* Cu6Pt in I4/mmm: DFT (PBEsol) DOS near EF (about ±0.2 eV) 0.353 states/eV per atom
* beta-NaFeO2-type MgN2Si, nickel-for-silicon substitution, 1/8 substitution: TASK total magnetization of the cell 3.992 Bohr magnetons, maximum site-projected spin moment 1.944 Bohr magnetons
* BeLi2Sn in F-43m: DFT (PBEsol) atomic volume 14.5 Å3/atom
* PtSiSb in Pbca, neutral Pt-on-Si antisite, 24-atom cell, from the pure elements: HSE06 hybrid DFT (remark: doubtful: it includes the strain energy of another functional's geometry) E_f 1.92 eV
* MoCoNi2Si5 in Imm2: DFT-LDA DOS near EF (about ±0.2 eV) 0.545 states/eV per atom
* HNa3Se in Pm-3m: r2SCAN meta-GGA bulk modulus B0 30 GPa
* Fe4Hf3Ta in P4/mmm, neutral hafnium vacancy (site 2 of 2), 32-atom cell, chemical potentials of the pure elements: PET-OMat-S (machine-learned potential) E_f 3.53 eV
* Cu2ZnIn2Se4S in Cm: MACE-MPA-0 (machine-learned potential) formation energy -0.51 eV atom⁻¹
* AlMo4S8 in F-43m, tungsten-for-molybdenum substitution, 1/8 substitution: AM05 DOS near EF (about ±0.4 eV) 0.519 states/eV per atom, total magnetization of the cell 0.000 Bohr magnetons, maximum site-projected spin moment 0.001 Bohr magnetons
* InAl3Sb2As2 in P1: HSE06 hybrid DFT hole effective mass (harmonic mean over directions) 0.198 m_0, mixing energy relative to InAl3Sb4 and InAl3As4 in the Cm structure 33.13 meV per atom
* CoNi2Zn in I4/mmm, neutral Zn-on-Ni antisite, 32-atom cell: DFT (PBEsol) average nearest-neighbor outward relaxation at the defect site 0.024 angstrom, maximum host-atom displacement 0.029 angstrom
* Y6Ge2Se3S in P-1, neutral S-on-Ge antisite, 36-atom cell, from the pure elements: PET-MAD-S 1.6 (machine-learned potential) E_f -2.08 eV
* scrutinyite-type O2Sn, boron-for-tin substitution, 1/8 substitution: HSE06 hybrid DFT ΔE_sub 2.67 eV
* Al4CoNi3 in Pmmm: OFR2 DOS near EF (about ±0.4 eV) 0.507 states/eV per atom
* MgSn5 in P-62m: HSE06 hybrid DFT theoretical energy gap 0.00 eV
* Ga7PSb6 in P1, neutral gallium vacancy (site 6 of 7), 28-atom cell, chemical potentials of the pure elements: DFT (PBEsol) E_f 1.85 eV